Computed values

## Fe5O8 (iron oxide) (F-43m)
r2SCAN meta-GGA results
volume: 11.1 A^3/atom

## LiMn2AsO6 (P1)
r2SCAN+U results
calculated direct gap E_g^dir: 1.63 eV

## florenskyite (TiFeP), double counting: fixed, kelvin: 600
PBEsol+DMFT at 600 K with a fixed double counting, paramagnetic results
charge gap of the paramagnetic DMFT solution: 0.0 eV
m*/m_band (DMFT): 1.3
γ_DMFT per f.u.: 9.6 mJ/(mol K²)
largest screened local moment along one axis from paramagnetic DMFT: 0.3 Bohr magnetons
max. local √⟨m_z²⟩ (DMFT): 1.71 Bohr magnetons

## Ba2PCl (R-3m)
HSE06 hybrid DFT results
calculated band gap: 1.83 eV